First-principles data

Task: estimate the PBEsol on r2SCAN+rVV10 geometries result for a free-standing 4-cation-layer (0001) slab of hexagonal P-3m1 La₂O₃ (Miller indices referred to a 3.9 × 3.9 × 6.1 Å cell, 2×2 surface cell, 1 H₂O adsorbed per 53 Å² cell on each surface) (remark: not checked against measurements; it may have no barrier to the lower form; sensitive to the arrangement of H; only metastable).
Answer: magnitude of the difference between its faces' vacuum levels 0.00 eV

Task: estimate the r2SCAN on r2SCAN+rVV10 geometries result for a free-standing (201) film of 8 cation layers cut from antipolar orthorhombic (Pbca) Hf0.5Zr0.5O2 (indexed on a 10.0 × 5.2 × 5.1 Å cell, Hf and Zr in alternate planes, with 6 H2O taken up on each face per 75 Å² cell) (remark: not checked against measurements; some molecules are loosely bound and turn easily; sensitive to the arrangement of H).
Answer: magnitude of the difference between its faces' vacuum levels 0.23 eV